| Formula | Space group | Case | Method | Highest spin moment of any atom [μ_B] |
|---|---|---|---|---|
| matlockite-type BaFBr | No. 129 | neutral Ba vacancy defect, 24-site supercell | GGA-PBEsol | 0.071 |